First-principles data

| Crystal | Symmetry | System | Method | Remark | Result |
|---|---|---|---|---|---|
| gas-phase reaction Fe(CO)4(thf) → Fe(CO)4 + THF | - | thf: tetrahydrofuran | a collision-limit estimate on PBE0-D3(BJ) | not checked against measurements; a ground state's spin is unsure; at the collision or kT/h limit | log10(k∞,max/s⁻¹) at 200 °C 13.0; log10(k∞,max/s⁻¹) at 300 °C 13.1; log10(k∞,max/s⁻¹) at 400 °C 13.1 |
| amorphous InGaZnO4 | - | O atom (bonded to 2 In and 2 Zn; 3.44 Å from the defect) at interstitial H (charge +1; as a hydroxyl; nearest metals Zn at 2.4 Å, In at 2.7 Å, In at 2.9 Å, Zn at 2.9 Å and In at 2.9 Å) | r²SCAN | not checked against measurements; a learned potential made the glass; includes a lasting rearrangement of the glass; without the cell's charged background, about 0.2 eV higher per unit of positive charge; with the core hole its sign may differ | ΔEB(O 1s, initial state) with respect to the pristine-film O average 0.10 eV; O 1s binding energy shift in the initial-state approximation, relative to the same atom without the defect 0.21 eV |
| Al2O3 film on the Si(001) substrate | - | O atom (bonded to 1 Si at 1.60 Å and 1 Al at 1.76 Å with an angle of 175°; 3.3 Å from the defect's centre; 1.2 Å into the amorphous Al2O3 from the interface) at a Si dangling bond (backed by three Si) (charge +1; 1.0 Å into the Si from the interface) in a stack | HSE06 ΔSCF | atoms' shifts narrowly missed their lab check; one small model of the interface | O 1s binding energy shift relative to the average inside the defect-free amorphous Al2O3 -0.62 eV |
| Si | P63/mmc | In substituting for Si at the I3-type (T2) stacking fault on the (0001) plane, charge -1 | r²SCAN (VASP) | - | Q_Bader(In), site nearest the fault plane 0.2 e; minimum In–Si separation for the site nearest the fault plane 2.507 Å; In off-site displacement (site nearest the fault plane) 0.02 Å; Bader charge of In far from the fault 0.2 e; d_min(In–Si) far from the fault 2.515 Å; off-site shift Δr(In) at a site remote from the fault 0.01 Å |
| wet-etch step in which liquid water breaks the Si-H bond of the silicon model cluster SiH2(SiH3)-H | - | 3 further explicit waters, in pure water, direct path with no adduct | ωB97M-V/C-PCM//B3LYP-D4 | this method missed its lab check | free energy of the pre-reaction complex with respect to the isolated reactants at 25 °C 26.0 kJ/mol; G(TS) − ΣG(isolated reactants) at 25 °C for Si–O formation and Si–H scission with transfer of 4 H 139.1 kJ/mol; free energy of the product complex with respect to the isolated reactants at 25 °C -31.8 kJ/mol |
| gaseous MoBr2(CO)2 | - | name: dibromodicarbonylmolybdenum | ωB97M-V//ωB97X-D3(BJ) | - | contribution of molybdenum 4d atomic orbitals to the molecular orbital that loses an electron on vertical ionization 46 %; contribution of bromine 4p atomic orbitals to the molecular orbital that loses an electron on vertical ionization 30 %; contribution of oxygen 2p atomic orbitals to the molecular orbital that loses an electron on vertical ionization 10 %; contribution of carbon 2p atomic orbitals to the molecular orbital that loses an electron on vertical ionization 10 %; RMS radius of the vertically ionized orbital 2.0 Å |
| gaseous MgCl(OiPr) | - | name: chloro(isopropoxo)magnesium | ωB97M-V//ωB97X-D3(BJ) | - | Mg 3s character of the excess-electron orbital in the relaxed anion 63 %; Cl 3p character of the excess-electron orbital in the relaxed anion 6 %; weight of the relaxed anion's excess-electron orbital outside the span of the occupied free-atom shells 26 %; rms radius of the added electron's orbital at the anion equilibrium geometry 2.3 Å |
| gaseous Cu(hfac) | - | name: (hexafluoroacetylacetonato)copper | r²SCAN-D4//ωB97X-D3(BJ) | not checked against measurements | electron affinity at the fixed neutral geometry 1.26 eV; EA (adiabatic) 1.73 eV; anion VDE 1.88 eV |
| ionizing electron–Fe(CO)3(OH2) collision producing Fe(CO)2(OH2) + CO⁺ + 2e in the gas phase | - | - | PBE0-D3(BJ)//ωB97X-D3(BJ) | not checked against measurements | thermodynamic threshold energy at 0 K 15.50 eV |
| amorphous WO3, OH coverage 4.1 nm⁻² (native WOx model) | - | reaction AcOH → OAc* + H* (by O-H scission; AcOH = acetic acid), 1.46 nm² cell | r²SCAN+rVV10 | an unconfirmed saddle; one patch of a glass that a learned potential made | Bader net atomic charge of the reacting W at the saddle point 3.12 e; Bader net atomic charge of the reacting H at the saddle point 0.63 e |
| HfF4 surface with (100) orientation | - | reaction Hf(CF3COO)2* + F* + CF3COOH(g) → Hf(CF3COO)3* + HF(g) at a top Hf atom (originally bonded to 6 F), 1.52 nm² cell | rev-vdW-DF2//r²SCAN+rVV10 | not checked against measurements | ΔE_uptake of the ligand -0.30 eV |
| wurtzite AlN with Mg on 16.7% of the cation sites and Zr on 16.7% of the cation sites | - | (0001) film at +2% biaxial strain, one quasi-random Al32Mg8Zr8N48 cell | PBEsol | not checked against measurements | √(C33^D/ρ) 8.05 km/s |